Calculated properties

According to PBE, an O dopant on a N site (O_N) (next to 2 Mo and 4 W) in WMoN2 [Pmm2] (1 in 16) has a near-Fermi-level density of states (DOS, window half-width ≈ 0.4 eV) of 0.527 states/eV per atom.